| Formula | Space group | System | Functional | Result |
|---|---|---|---|---|
| SrCuSbOSe2 | P2_1/m | 121Sb Mössbauer spectrum | DFT-r2SCAN | isomer shift against InSb (Sb) -5.19 mm/s; quadrupole coupling (Sb) 11.19 mm/s; field gradient Vzz (Sb) -25.5 ×10²¹ V/m²; field gradient's asymmetry (Sb) 0.17 |
| Rb2KSbF6 | R3 | 121Sb Mössbauer spectrum | DFT-r2SCAN | isomer shift against InSb (Sb) -8.18 mm/s; quadrupole coupling (Sb) 8.25 mm/s; field gradient Vzz (Sb) -18.8 ×10²¹ V/m²; field gradient's asymmetry (Sb) 0.00 |
| KPbSb | P6_3mc | 121Sb Mössbauer spectrum | r²SCAN+rVV10 | isomer shift against InSb (Sb) -0.37 mm/s; quadrupole coupling (Sb) 5.52 mm/s; field gradient Vzz (Sb) -12.6 ×10²¹ V/m²; field gradient's asymmetry (Sb) 0.00 |
| Sc4SbPSe2 | P2/m | 121Sb Mössbauer spectrum | DFT-r2SCAN | isomer shift against InSb (Sb) 1.48 mm/s; quadrupole coupling (Sb) -0.64 mm/s; field gradient Vzz (Sb) 1.46 ×10²¹ V/m²; field gradient's asymmetry (Sb) 0.77 |
| Bi3SbAs4 | Pm-3m | 121Sb Mössbauer spectrum | r²SCAN+rVV10 | isomer shift against InSb (Sb) -4.36 mm/s; quadrupole coupling (Sb) 0.00 mm/s |
| La3SbO7 | Cmcm | 121Sb Mössbauer spectrum | DFT-r2SCAN | isomer shift against InSb (Sb) 7.73 mm/s; quadrupole coupling (Sb) -5.83 mm/s; field gradient Vzz (Sb) 13.3 ×10²¹ V/m²; field gradient's asymmetry (Sb) 0.29 |
| cesium hexafluoroantimonate | R-3 | 121Sb Mössbauer spectrum | DFT-r2SCAN | isomer shift against InSb (Sb) 9.97 mm/s; quadrupole coupling (Sb) 0.58 mm/s; field gradient Vzz (Sb) -1.33 ×10²¹ V/m²; field gradient's asymmetry (Sb) 0.00 |
| Sc6Sb2AsSe3 | C2/m | 121Sb Mössbauer spectrum | DFT-r2SCAN | isomer shift against InSb (Sb) 1.50 mm/s; quadrupole coupling (Sb) 0.41 mm/s; field gradient Vzz (Sb) -0.94 ×10²¹ V/m²; field gradient's asymmetry (Sb) 0.15 |